Computed values

According to DFT-PBEsol, L12 TiIr3 (Pm-3m) has a c44 of 254.6 GPa, a Poisson's ratio (Hill) of 0.257, a longitudinal wave speed cL in a polycrystal of 5.624 km s⁻¹, a polycrystalline transverse sound velocity of 3.216 km s⁻¹ and a θD from the mean sound velocity of 440.4 K. At the DFT-PBEsol level, Cu2NaTlSe2 (P-3m1) shows a c44 of 15.75 GPa, a Poisson's ratio (Hill) of 0.304, a longitudinal wave speed cL in a polycrystal of 3.306 km s⁻¹, a polycrystalline transverse sound velocity of 1.755 km s⁻¹ and a θD from the mean sound velocity of 210.8 K. According to SevenNet-l3i5 (machine-learned potential), MgSrOTe (P63mc) has a c44 of 21.57 GPa, a Poisson's ratio (Hill) of 0.281, a longitudinal wave speed cL in a polycrystal of 4.039 km s⁻¹, a polycrystalline transverse sound velocity of 2.230 km s⁻¹ and a θD from the mean sound velocity of 251.7 K. At the SevenNet-0+D3(BJ) (machine-learned potential) level, Mg2AgGaSe4 (I-42m) shows a c44 of 20.28 GPa, a Poisson's ratio (Hill) of 0.374, a longitudinal wave speed cL in a polycrystal of 3.943 km s⁻¹, a polycrystalline transverse sound velocity of 1.767 km s⁻¹ and a θD from the mean sound velocity of 202.1 K. According to DFT-PBEsol, ScAgPtZn (F-43m) has a c44 of 56.57 GPa, a Drude ħω_p (rms average over x, y and z) of 5.986 eV, a direction-averaged ρλ of 9.411 10⁻¹⁶ Ω m² and a Poisson's ratio (Hill) of 0.399. According to MACE-MPA-0 (machine-learned potential), Ni3LaSi (P4mm) has a c44 of 30.13 GPa, a Poisson's ratio (Hill) of 0.370, a longitudinal wave speed cL in a polycrystal of 4.436 km s⁻¹, a polycrystalline transverse sound velocity of 2.016 km s⁻¹ and a θD from the mean sound velocity of 268.5 K. At the PET-OMAD-S (machine-learned potential) level, Pt2TiZrCa (I-4m2) shows a c44 of 20.79 GPa, a Poisson's ratio (Hill) of 0.377, a longitudinal wave speed cL in a polycrystal of 4.157 km s⁻¹, a polycrystalline transverse sound velocity of 1.845 km s⁻¹ and a θD from the mean sound velocity of 223.9 K. At the PET-OMat-S (machine-learned potential) level, Ga2ZnCuLa (I-4m2) shows a c44 of 43.34 GPa, a Poisson's ratio (Hill) of 0.276, a longitudinal wave speed cL in a polycrystal of 4.283 km s⁻¹, a polycrystalline transverse sound velocity of 2.383 km s⁻¹ and a θD from the mean sound velocity of 294.5 K. According to PET-OMat-S (machine-learned potential), Cu2MgBa (R-3m) has a c44 of 10.97 GPa, a Poisson's ratio (Hill) of 0.329, a longitudinal wave speed cL in a polycrystal of 3.419 km s⁻¹, a polycrystalline transverse sound velocity of 1.726 km s⁻¹ and a θD from the mean sound velocity of 197.2 K. According to SevenNet-0 (machine-learned potential), NiYP2 (I-4m2) has a c44 of 44.25 GPa, a Poisson's ratio (Hill) of 0.335, a longitudinal wave speed cL in a polycrystal of 5.722 km s⁻¹, a polycrystalline transverse sound velocity of 2.851 km s⁻¹ and a θD from the mean sound velocity of 370.9 K. According to DFT-PBEsol, In3BO3 (P63/m) has a c44 of 10.96 GPa, a Poisson's ratio (Hill) of 0.122, a longitudinal wave speed cL in a polycrystal of 1.942 km s⁻¹, a polycrystalline transverse sound velocity of 1.274 km s⁻¹ and a θD from the mean sound velocity of 162.7 K. According to PET-OMat-S (machine-learned potential), AlRuHf4 (I422) has a c44 of 23.45 GPa, a Poisson's ratio (Hill) of 0.449, a longitudinal wave speed cL in a polycrystal of 3.546 km s⁻¹, a polycrystalline transverse sound velocity of 1.079 km s⁻¹ and a θD from the mean sound velocity of 135.5 K. According to PET-OMat-S (machine-learned potential), Ta5Pd (P4/mmm) has a c44 of 64.79 GPa, a Poisson's ratio (Hill) of 0.380, a longitudinal wave speed cL in a polycrystal of 4.017 km s⁻¹, a polycrystalline transverse sound velocity of 1.764 km s⁻¹ and a θD from the mean sound velocity of 227.2 K. At the DFT-PBEsol level, CuNiMg2 (Fm-3m) shows a c44 of 71.15 GPa, a Poisson's ratio (Hill) of 0.308, a longitudinal wave speed cL in a polycrystal of 5.282 km s⁻¹, a polycrystalline transverse sound velocity of 2.780 km s⁻¹ and a θD from the mean sound velocity of 380.8 K. According to PET-OMat-S (machine-learned potential), ordered Hf3Mo0.5W0.5Co2 (I4/mmm) has a c44 of 55.49 GPa, a Poisson's ratio (Hill) of 0.338, a longitudinal wave speed cL in a polycrystal of 4.217 km s⁻¹, a polycrystalline transverse sound velocity of 2.089 km s⁻¹ and a θD from the mean sound velocity of 273.6 K. According to SevenNet-0 (machine-learned potential), CuPt2Sc (I4/mmm) has a c44 of 37.62 GPa, a Poisson's ratio (Hill) of 0.390, a longitudinal wave speed cL in a polycrystal of 4.100 km s⁻¹, a polycrystalline transverse sound velocity of 1.740 km s⁻¹ and a θD from the mean sound velocity of 234.9 K. According to hybrid DFT (HSE06), Fe7Ga (I4/mmm) has a c44 of 74.32 GPa and a maximum site-projected spin moment of 3.110 Bohr magnetons. According to MACE-MPA-0 (machine-learned potential), PtRh3La2 (R-3m) has a c44 of 30.24 GPa, a Poisson's ratio (Hill) of 0.375, a longitudinal wave speed cL in a polycrystal of 4.051 km s⁻¹, a polycrystalline transverse sound velocity of 1.810 km s⁻¹ and a θD from the mean sound velocity of 226.1 K. At the PET-MAD-S 1.6 (machine-learned potential) level, In2ScNaCl6 (R3) shows a c44 of 9.05 GPa, a Poisson's ratio (Hill) of 0.337, a longitudinal wave speed cL in a polycrystal of 2.846 km s⁻¹, a polycrystalline transverse sound velocity of 1.411 km s⁻¹ and a θD from the mean sound velocity of 155.8 K. According to MACE-MPA-0 (machine-learned potential), AuNaLi2O (P4/mmm) has a c44 of 23.67 GPa, a Poisson's ratio (Hill) of 0.254, a longitudinal wave speed cL in a polycrystal of 3.882 km s⁻¹, a polycrystalline transverse sound velocity of 2.229 km s⁻¹ and a θD from the mean sound velocity of 298.5 K. According to MACE-MPA-0 (machine-learned potential), NiZrSi (I4/mmm) has a c44 of 90.31 GPa, a Poisson's ratio (Hill) of 0.256, a longitudinal wave speed cL in a polycrystal of 6.721 km s⁻¹, a polycrystalline transverse sound velocity of 3.849 km s⁻¹ and a θD from the mean sound velocity of 513.8 K. At the PET-OMAD-S (machine-learned potential) level, ZnCuIrSr (R3m) shows a c44 of 14.36 GPa, a Poisson's ratio (Hill) of 0.313, a longitudinal wave speed cL in a polycrystal of 3.643 km s⁻¹, a polycrystalline transverse sound velocity of 1.901 km s⁻¹ and a θD from the mean sound velocity of 230.7 K. According to PET-OMat-S (machine-learned potential), Cu2Ta3 (I4/mmm) has a c44 of 73.27 GPa, a Poisson's ratio (Hill) of 0.353, a longitudinal wave speed cL in a polycrystal of 4.214 km s⁻¹, a polycrystalline transverse sound velocity of 2.008 km s⁻¹ and a θD from the mean sound velocity of 267.5 K. At the PET-OMAD-S (machine-learned potential) level, Al3NiPtRh (P4mm) shows a c44 of 101.7 GPa, a Poisson's ratio (Hill) of 0.356, a longitudinal wave speed cL in a polycrystal of 5.217 km s⁻¹, a polycrystalline transverse sound velocity of 2.469 km s⁻¹ and a θD from the mean sound velocity of 351.1 K.